Computed values

Ag₈CuIn₃ intermetallic (space group P3m1), point defect Ag_{Cu}⁰, 48-atom host supercell, chemical potentials taken from the elemental phases | DFT (r2SCAN) (remark: doubtful: the cells may differ in a second way, such as a distortion that only some of them made, so their differences needn't come from the stated change) | formation energy E_f: -0.69 eV
BaLa4FeCu4O13 (space group P4/m), neutral La vacancy, 46-atom cell, from the pure elements | hybrid DFT (HSE06) (remark: doubtful: it includes the strain energy of another functional's geometry) | formation energy E_f: 9.60 eV
Sr₄Hf₃TiO₁₂ (strontium hafnium titanium oxide) (space group P-1), point defect V_{O}⁰ (site 1 of 6), 40-atom host supercell, chemical potentials taken from the elemental phases | DFT (PBEsol) | formation energy E_f: 6.59 eV
SnSSe, point defect V_{Sn}⁰ (next to 4 S and 2 Se) in a sheet, 24-atom host supercell, chemical potentials taken from the elemental phases | DFT (PBEsol) | formation energy E_f: 3.89 eV
Sc₂PbZrO₆ (scandium lead zirconium oxide) (space group R3), point defect V_{Sc}⁰ (site 2 of 2), 70-atom host supercell, chemical potentials taken from the elemental phases | DFT (r2SCAN) (remark: doubtful: the cell isn't fully relaxed) | formation energy E_f: 10.58 eV
B1 SrS, point defect Hᵢ⁰, 32-atom cell, S-rich growth conditions | PBEsol+D3(BJ) (remark: doubtful: it includes the strain energy of another functional's geometry) | formation energy E_f: 1.68 eV
Cu₅Si (copper silicide) (space group Cm), point defect Si_{Cu}⁰ (site 3 of 5), 36-atom cell, Cu-rich growth conditions | hybrid DFT (HSE06) (remark: doubtful: it includes the strain energy of another functional's geometry) | formation energy E_f: 0.44 eV
Ga₆Al₂Se₅S₃ (space group P3m1), point defect Hᵢ⁰, 48-atom host supercell, chemical potentials taken from the elemental phases | rVV10 | formation energy E_f: 1.45 eV
LaPt₄Zn₂Al intermetallic (space group R-3m), point defect V_{Pt}⁰ (4-fold site), 32-atom host supercell, chemical potentials taken from the elemental phases | SevenNet-l3i5 (machine-learned potential) | formation energy E_f: 1.15 eV
La₂YSn intermetallic (space group P4/mmm), point defect Y_{Sn}⁰, 32-atom host supercell, chemical potentials taken from the elemental phases | r2SCAN+D3(BJ)-ATM | formation energy E_f: 2.97 eV
LaRuIn intermetallic (space group P31m), point defect V_{Ru}⁰ (next to 3 In and 6 La), 27-atom host supercell, chemical potentials taken from the elemental phases | hybrid DFT (HSE06) (remark: doubtful: it includes the strain energy of another functional's geometry) | formation energy E_f: -0.29 eV
Nb6RuAu (space group Pm-3), neutral Ru vacancy, 32-atom cell, from the pure elements | DFT (r2SCAN) | formation energy E_f: 4.56 eV
Y₆SiTe₃S₂ (space group C2/m), point defect Si_{Te}⁰ (site 2 of 2), 36-atom host supercell, chemical potentials taken from the elemental phases | r2SCAN+SOC (remark: doubtful: it includes the strain energy of another functional's geometry) | formation energy E_f: 1.53 eV
NbSnS₂Se₂ (space group P-3m1), point defect Sᵢ⁰, 24-atom host supercell, chemical potentials taken from the elemental phases | rVV10 | formation energy E_f: 1.11 eV
Ga₇As₅Sb₂ (space group Cm), point defect As_{Ga}⁰ (site 2 of 7), 42-atom host supercell, chemical potentials taken from the elemental phases | hybrid DFT (HSE06) (remark: doubtful: it includes the strain energy of another functional's geometry) | formation energy E_f: 2.36 eV
In6GaTe4Se3 (space group Cm), neutral In vacancy (site 5 of 6), 42-atom cell, from the pure elements | DFT (r2SCAN) | formation energy E_f: 0.21 eV
Mg₂CdZn₅O₈ (magnesium cadmium zinc oxide) (space group P3m1), point defect Cd_{Mg}⁰ (site 2 of 2), 48-atom host supercell, chemical potentials taken from the elemental phases | hybrid DFT (HSE06) | formation energy E_f: 3.53 eV
Ge₃Si₇C₂ (space group P3m1), point defect Cᵢ⁰, 36-atom host supercell, chemical potentials taken from the elemental phases | DFT (PBEsol) (remark: doubtful: the cells may differ in a second way, such as a distortion that only some of them made, so their differences needn't come from the stated change) | formation energy E_f: 1.17 eV
Pd₅Bi₂ intermetallic (space group P-1), point defect Pd_{Bi}⁰ (11-fold site), 28-atom cell, Bi-rich growth conditions | PET-MAD-S 1.6 (machine-learned potential) | formation energy E_f: 1.30 eV
MoPAs (space group C2/m), point defect V_{As}⁰, 36-atom host supercell, chemical potentials taken from the elemental phases | hybrid DFT (HSE06) (remark: doubtful: it includes the strain energy of another functional's geometry) | formation energy E_f: 2.51 eV
ZrRhAs (zirconium rhodium arsenide) (space group F-43m), point defect V_{Zr}⁰, 24-atom host supercell, chemical potentials taken from the elemental phases | DFT (PBEsol) | formation energy E_f: 4.95 eV
MnFeSi (manganese iron silicide) (space group P3m1), point defect Mn_{Fe}⁰ (next to 2 Mn and 6 Si), 36-atom host supercell, chemical potentials taken from the elemental phases | DFT (r2SCAN) (remark: not the ground state; doubtful) | formation energy E_f: -0.18 eV
La₂CuGa₄Al₃ intermetallic (space group P-4m2), point defect V_{Al}⁰ (5-fold site), 30-atom host supercell, chemical potentials taken from the elemental phases | DFT (PBEsol) | formation energy E_f: 0.22 eV
Sc₅Sb₄Se (space group Immm), point defect Scᵢ⁰, 30-atom host supercell, chemical potentials taken from the elemental phases | PET-MAD-S 1.6 (machine-learned potential) | formation energy E_f: 2.77 eV